Calculated properties

reaction Mo(CH2CHCH2)Cp(CO)2* + O* → Mo(CH2CHCH2)(CO)2* + cyclo[CH(O)CHCHCHCH]* on Mo(321)
functional: harmonic transition-state theory on optB88-vdW//rev-vdW-DF2
remark: the same calculation in rev-vdW-DF2 missed its lab check on barriers; the barrier may be far too high, as the path may not begin at the reactant's lowest pose; only an estimate, as no saddle converged
log10 of the backward rate constant in s⁻¹ (300 °C, per site at unit coverages): -4.8

reaction AlH(CH3)2* → Al(CH3)2* + H* on Al-terminated θ-CuAl2(001) precovered with 2.2 dmap per nm², 1.83 nm² cell, dmap: 1-dimethylamino-2-propoxide
functional: harmonic transition-state theory on r2SCAN+rVV10//rev-vdW-DF2
remark: the same calculation in rev-vdW-DF2 missed its lab check on clean surfaces' barriers; the surface itself rearranges
log10 of the backward rate constant in s⁻¹ (300 °C, per site at unit coverages): 10.1
log10 of the reaction probability per collision from the gas (300 °C, if the layer doesn't block it): 0.0

the reaction CH3OH* → CH2OH* + H* on Rh(111) precovered with 11.9 O per nm², 1.01 nm² cell
functional: harmonic transition-state theory on optB88-vdW//rev-vdW-DF2
remark: the same calculation in rev-vdW-DF2 missed its lab check on clean surfaces' barriers; the layer rearranges into a higher form than its reference, and a lower one may exist; the barrier may be too high, as the path starts above the reactants' lowest state
log10 of the backward rate constant in s⁻¹ (300 °C, per site at unit coverages): 10.8

H loss from SiH3CH3* to give SiH2CH3* and H* on the Si-terminated (110) facet of Mo3Si already carrying 11.1 C adatoms per nm², 1.35 nm² surface supercell
functional: harmonic transition-state theory on rev-vdW-DF2
remark: this method missed its lab check on clean surfaces' barriers; the surface itself rearranges; the layer rearranges into a lower form than its reference; the layer has a lower arrangement that the search missed; counts from the reactant's rearranged layer; may include a further rebuilding of the surface
log10 of the backward rate constant in s⁻¹ (300 °C, per site at unit coverages): 2.6

reaction TaH(NH2)Cp2* → TaHCp2(NH)* + H* on N-terminated ε-TaN(10-11)
functional: harmonic transition-state theory on r2SCAN+rVV10//rev-vdW-DF2
remark: the same calculation in rev-vdW-DF2 missed its lab check on barriers
log10 of the backward rate constant in s⁻¹ (300 °C, per site at unit coverages): -4.3

reaction Hf(CH3)2Cp2* → Hf(cyclo[CCHCHCHCH])(CH3)2(Cp)* + H* on Hf/N-terminated HfN(100)
functional: harmonic transition-state theory on rev-vdW-DF2
remark: this method missed its lab check on barriers; the saddle has no imaginary mode on a rigid slab
log10 of the backward rate constant in s⁻¹ (300 °C, per site at unit coverages): -8.3
log10 of the reaction probability per collision from the gas (300 °C): -1.8

the reaction RuF5* + AlH2* → RuF4* + AlH2F* on Al/Ru-terminated RuAl(110)
functional: harmonic transition-state theory on optB88-vdW//rev-vdW-DF2
remark: the same calculation in rev-vdW-DF2 missed its lab check on barriers; the saddle has no imaginary mode on a rigid slab
log10 of the backward rate constant in s⁻¹ (300 °C, per site at unit coverages): -9.2

elementary step OH* + * → H* + O* on Ir(211) with 9.1 O/nm² pre-adsorbed, 1.09 nm² surface supercell
functional: harmonic transition-state theory on RPBE//rev-vdW-DF2
remark: the layer rearranges into a lower form than its reference; the layer rearranges into a higher form than its reference, and a lower one may exist; the layer has a lower arrangement that the search missed; the search may have missed a lower arrangement of the layer
log10 of the backward rate constant in s⁻¹ (300 °C, per site at unit coverages): 8.4

reaction [CH3][N]1[SiH]2[N]([CH3])[C]12[CH3]* → [CH3][N]1[Si]2[N]([CH3])[C]12[CH3]* + H* on Ni/Si-terminated NiSi(010) (axes b < a < c)
functional: harmonic transition-state theory on RPBE//rev-vdW-DF2
remark: it probably has a faster way to split
log10 of the backward rate constant in s⁻¹ (300 °C, per site at unit coverages): 3.5
log10 of the reaction probability per collision from the gas (300 °C): 0.0

SiH2I2* scission to SiHI2* + H* on Si-terminated IrSi (011) (axis convention b < a < c) precovered by 7.6 Si nm⁻², 1.57 nm² surface supercell
functional: harmonic transition-state theory on RPBE//rev-vdW-DF2
log10 of the backward rate constant in s⁻¹ (300 °C, per site at unit coverages): -3.7
log10 of the reaction probability per collision from the gas (300 °C): -9.2

the reaction SiH3CH3* → CH3* + SiH3* on Si-terminated NbSi2(10-12) precovered with 6.5 Br per nm², 1.53 nm² cell
functional: harmonic transition-state theory on rev-vdW-DF2
remark: this method missed its lab check on clean surfaces' barriers; the surface itself rearranges; the layer rearranges into a higher form than its reference, and a lower one may exist
log10 of the backward rate constant in s⁻¹ (300 °C, per site at unit coverages): -0.5
log10 of the reaction probability per collision from the gas (300 °C, if the layer doesn't block it): -17.1

reaction cyclo[CCCHCHCH]* → CHCHCHCC* on Al/Cu-terminated η2-CuAl(001) (axes b < c < a)
functional: harmonic transition-state theory on optB88-vdW//rev-vdW-DF2
remark: the same calculation in rev-vdW-DF2 missed its lab check on barriers; the surface itself rearranges
log10 of the backward rate constant in s⁻¹ (300 °C): 7.6

the reaction Al(CH3CH(CH2)CH3)2(iPr-amd)* → Al(CH3CH(CH2)CH3)2* + iPr-amd* on Al-terminated NiAl(100), iPr-amd: N,N'-diisopropylacetamidinate
functional: harmonic transition-state theory on RPBE//rev-vdW-DF2
log10 of the backward rate constant in s⁻¹ (300 °C, per site at unit coverages): -7.0
log10 of the reaction probability per collision from the gas (300 °C): -19.0

reaction Ru(cymene)* → Ru(cyclo[C(C(CH3)2)CHCHC(CH3)CHCH])* + H* on Ru(0001), cymene: p-cymene
functional: harmonic transition-state theory on r2SCAN+rVV10//rev-vdW-DF2
remark: the same calculation in rev-vdW-DF2 missed its lab check on barriers; an adsorbate's ring lies on the surface, and has nearly left its metal
log10 of the backward rate constant in s⁻¹ (300 °C, per site at unit coverages): -0.5

reaction Ni(CH3CH(CH2)CH3)(tmeda)Cl* → Ni(CH3C(CH2)CH3)(tmeda)Cl* + H* on Al-terminated Ni2Al3(10-11), tmeda: tetramethylethylenediamine
functional: harmonic transition-state theory on optB88-vdW//rev-vdW-DF2
remark: the same calculation in rev-vdW-DF2 missed its lab check on barriers; a pose with a barely broken bond is lower; further bonds break past the saddle
log10 of the backward rate constant in s⁻¹ (300 °C, per site at unit coverages): 4.8

splitting of adsorbed SiI2N(C(CH3)(NCH3))(CH3) into surface-bound SiI2 and N,N'-dimethylacetamidinate fragments on the CoSi2(110) face terminated by both cobalt and silicon, Me-amd: N,N'-dimethylacetamidinate
functional: harmonic transition-state theory on RPBE//rev-vdW-DF2
remark: an adsorbate has partly split
log10 of the backward rate constant in s⁻¹ (300 °C, per site at unit coverages): 4.4

Pt(PF3)(ads) → Pt(ads) + PF3(ads) on PtSi(011) (b < a < c), Si termination, Si precoverage 10.1 nm⁻², 1.58 nm² surface supercell
functional: harmonic transition-state theory on rev-vdW-DF2
remark: this method missed its lab check on clean surfaces' barriers; the surface itself rearranges; the saddle has no imaginary mode on a rigid slab
log10 of the backward rate constant in s⁻¹ (300 °C, per site at unit coverages): 6.8

the reaction CH3N* → CH3* + N* on Si/Ti-terminated Ti5Si3(0001)
functional: harmonic transition-state theory on RPBE//rev-vdW-DF2
remark: the program warned about an electronic state; an adsorbed atom has sunk below the surface
log10 of the backward rate constant in s⁻¹ (300 °C, per site at unit coverages): -19.4

the reaction Si2H6* → 2 SiH3* on Si-terminated tetragonal WSi2(112) precovered with 14.5 Si per nm², 1.24 nm² cell
functional: harmonic transition-state theory on rev-vdW-DF2
remark: this method missed its lab check on clean surfaces' barriers; the surface itself rearranges; the layer rearranges into a lower form than its reference; the search may have missed a lower arrangement of the layer
log10 of the backward rate constant in s⁻¹ (300 °C, per site at unit coverages): -11.1

CH3CHCH2* dissociation to CH2CHCH2* + H* on the TiN(100) surface exposing both N and Ti
functional: harmonic transition-state theory on RPBE//rev-vdW-DF2
log10 of the backward rate constant in s⁻¹ (300 °C, per site at unit coverages): 5.8
log10 of the reaction probability per collision from the gas (300 °C): -17.2

reaction Pt(CH3)3(Cp)* + H* → Pt(CH3)2(Cp)* + CH4* on Pt(111)
functional: harmonic transition-state theory on rev-vdW-DF2
remark: this method missed its lab check on barriers; an adsorbate's ring lies on the surface, and has nearly left its metal
log10 of the backward rate constant in s⁻¹ (300 °C, per site at unit coverages): -17.6